Computed values

Compound	Space group	Case	Theory	Remark	ΔEf [eV]
Sc4As2SeS	P2/m	neutral As vacancy (site 1 of 2), 32-atom cell, from the pure elements	DFT-LDA	doubtful: it includes the strain energy of another functional's geometry	3.63
K4RhO5	I4	neutral O vacancy (site 1 of 2), 30-atom cell, from the pure elements	HSE	doubtful: it includes the strain energy of another functional's geometry	0.21